First-principles data

Task: estimate the r2SCAN+rVV10 result for Sr₃Hg₂Sb₄ [C2/m, no. 12].
Answer: absorption of a small sphere in water (400 to 700 nm) 10 μm²/μm³ and absorption of a small sphere in water (700 to 1350 nm) 2.7 μm²/μm³

Task: estimate the r2SCAN+U result for NiP₃O₉ [Pccn, no. 56].
Answer: electron mass (along b) 0.67 m_e and electron mass (along a) 1.9 m_e